DFT results

| Compound | Space group | Method | Remark | E_f [eV/atom] |
|---|---|---|---|---|
| AgTePSe | R3m | HSE06 | doubtful: it includes the strain energy of another functional's geometry | 0.12 |
| GaBSi4As2 | I-4 | PBEsol | - | 0.03 |
| calcium strontium orthosilicate | Cmcm | MACE-MPA-0 (machine-learned potential) | - | -2.97 |
| Ru₃AgCu₂ | P3m1 | mBEEF | doubtful: it includes the strain energy of another functional's geometry | 0.31 |
| B₅N₄As | Imm2 | vdW-DF3-opt1 | doubtful: it includes the strain energy of another functional's geometry | -0.72 |
| UAg₂Si₂ | P4/nmm | rVV10 | doubtful: it includes the strain energy of another functional's geometry | 0.12 |
| ZrTi3V8N4 | I4mm | r2SCAN | - | -0.99 |
| V2MoS4Se2 | P-6m2 | r2SCAN+rVV10 | - | -0.98 |
| TlInCdGeS₄ | I222 | PET-MAD-S 1.6 (machine-learned potential) | - | -0.55 |
| Hf2PdN | Cmcm | MACE-MPA-0 (machine-learned potential) | - | -1.25 |
| ZrIrAl | P6̄2m | PBEsol | - | -0.91 |
| LaYLiAl | P4mm | BLYP | doubtful: it includes the strain energy of another functional's geometry | -0.21 |
| K₃Mg₂F₇ | I4/mmm | PBEsol | - | -3.23 |
| Pd₃Pt₉Al₄ | Amm2 | PBEsol | - | -0.71 |
| Cs2IrCl2Br4 | I4/mmm | PBEsol | - | -1.19 |
| AlPbTe₃ | P3̄1m | r2SCAN+rVV10 | doubtful: it includes the strain energy of another functional's geometry | -0.19 |
| Ag₄Bi₃SbO₄S₄ | I4mm | HSE06 | doubtful: it includes the strain energy of another functional's geometry | -0.60 |
| Y₂Pt₆B | Fm3̄m | SCAN | doubtful: it includes the strain energy of another functional's geometry | -1.10 |
| lithium hexafluoroplatinate(IV) | Fm3̄m | OFR2 | - | -1.84 |
| Mg3Cu2In2 | R-3m | HSE06 | - | -0.09 |
| Al₃AsSeS₂ | Cm | optB88-vdW | - | -0.50 |
| Ta₈BP₃ | P422 | r2SCAN | - | -0.65 |
| KTaSe₂ | P6₃/mmc | PBEsol | - | -0.96 |
| Ag₈Sn₃ | C2/m | MS0 | doubtful: it includes the strain energy of another functional's geometry | -0.03 |